Calculated properties

HSE06 hybrid DFT predicts that As replacing S (As$_{S}$) (next to 2 Mn and 1 Ta) in a sheet of TaMn$_{2}$S$_{6}$ (1 in 18) (remark: doubtful: this k-mesh is coarse for a metal) has a work function of 5.14 eV.
GAM gives the (0001) surface of Rh3Ga2Al2 (R-3m) (6.7 Å film) a work function of 4.30 eV.
DFT (PBEsol) predicts that the (010) facet of orthorhombic Mg$_{4}$La$_{2}$PtCu (Amm2, orthorhombic) (10.8 Å film) has a work function of 3.29 eV.
rev-vdW-DF2 gives a (010) surface slab of Hf$_{2}$ZrIn$_{3}$ (about 13 Å thick ({110} on the underlying tetragonal axes), with Sn for the outermost In) a work function of 3.93 eV.
r²SCAN+D3(BJ) gives the (100) facet of tetragonal ScAl$_{2}$Si (I$\bar{4}$m2, tetragonal) (7.7 Å film) a work function of 3.87 eV.
r²SCAN+rVV10 predicts that the (001) facet of monoclinic PdNi$_{2}$Sn$_{4}$ (C2/m, monoclinic) (10.1 Å film) has a work function of 4.43 eV.
TASK predicts that the (100) facet of tetragonal HfPt$_{2}$Si$_{2}$ (I4/mmm, tetragonal) (3.9 Å film) has a work function of 4.46 eV.
r²SCAN+SOC predicts that the (11-20) surface of Ti3TaC2N2 (R-3m) (6.1 Å film) has a work function of 3.73 eV.
r2SCAN meta-GGA predicts that the (010) facet of monoclinic Ni$_{2}$AlP (P2$_{1}$/c, monoclinic) (8.2 Å film) has a work function of 4.73 eV.
DFT (PBEsol) predicts that the (100) facet of orthorhombic PdAg$_{3}$ (Pmmn, orthorhombic) (4.7 Å film) has a work function of 4.89 eV.
r²SCAN+D4 gives the (100) facet of cubic Ca$_{3}$Cu$_{4}$Ga$_{4}$ (I$\bar{4}$3m, cubic) (11.2 Å film) a work function of 4.28 eV.
HSEsol predicts that the (10$\bar{1}$0) facet of hexagonal ZrCuAl (P$\bar{6}$2m, hexagonal) (11.3 Å film) has a work function of 3.53 eV.
r²SCAN+SOC gives the (101) surface of Ti3Ru2Cu (P4/mmm) (8.7 Å film) a work function of 3.57 eV.
HSE06 hybrid DFT predicts that the (001) surface of BaPt4Si4 (I4/m) (6.9 Å film) has a work function of 4.10 eV.
BEEF-vdW predicts that the (11$\bar{2}$0) facet of hexagonal ScS (P6$_{3}$/mmc, hexagonal) (9.0 Å film) has a work function of 3.19 eV.
rVV10 gives a two-dimensional structure of monoclinic TaPtS$_{2}$Se$_{2}$ (Cm, monoclinic) (4 layers) (remark: doubtful) a work function of 4.94 eV.
DFT-LDA predicts that a (001) surface slab of Ca$_{2}$PtAs$_{2}$ (about 10 Å thick (on the ordered crystal's own axes), with Sb for the outermost As) has a work function of 4.85 eV.
DFT (PBEsol) predicts that a (001) surface slab of Ti$_{2}$TaNb$_{8}$ (about 12 Å thick (on the ordered crystal's own axes), with V for the outermost Nb) has a work function of 3.93 eV.
DFT (PBEsol) predicts that a (100) surface slab of YTe$_{2}$ (about 11 Å thick) has a work function of 5.15 eV.
r2SCAN meta-GGA predicts that the (001) facet of cubic V$_{4}$SbSe$_{8}$ (F$\bar{4}$3m, cubic) (15.3 Å film) has a work function of 5.18 eV.
DFT (PBEsol) predicts that the (11$\bar{2}$0) facet of rhombohedral Co$_{4}$ZnGa$_{3}$ (R$\bar{3}$m, rhombohedral) (4.0 Å film) has a work function of 4.69 eV.
r2SCAN meta-GGA gives the (110) facet of tetragonal Hf$_{2}$Pt$_{2}$GaBi (I$\bar{4}$2d, tetragonal) (8.9 Å film) a work function of 4.10 eV.
DFT (PBEsol) predicts that the (001) facet of tetragonal Ag$_{5}$Se$_{4}$ (I4/m, tetragonal) (8.6 Å film) has a work function of 5.30 eV.
optPBE-vdW predicts that the (110) surface of FeCoNi (P4/mmm) (3.5 Å film) has a work function of 4.86 eV.